DFT results

Q: What does HISS+SOC give for ZnBeI$_{4}$ in I222, No. 23?
A: The calculated band gap is 4.3 eV.

Task: estimate the hybrid DFT (HSE06) result for CrMoWC$_{3}$ in P$\bar{6}$, No. 174.
Answer: calculated band gap 0.0 eV